Q: What does TASK give for oxygen vacancy near the a-HfO2/a-Al2O3 interface (z = 3.1 Å into a-Al2O3 (z = 0 at interface 2), bonding neighbors: 3 Al) (remark: one site in one model; the defect moves or rebonds away from this site; not converged with the cell's size; a lower structure may be missing; the same calculation in HSE06 missed its lab check)?
A: The thermodynamic transition level ε(+2/0) relative to the valence band maximum of amorphous HfO2 is 3.62 eV.

Q: What does HISS give for missing O atom with F added, near the boundary of amorphous HfO2 on amorphous SiO2 (depth in a-HfO2 = 0.3 Å, relative to interface 1) (remark: one site in one model; its depth differs with its charge; the same calculation in HSE06 missed its lab check)?
A: The thermodynamic transition level ε(+1/-1) relative to the valence band maximum of amorphous HfO2 is 4.29 eV.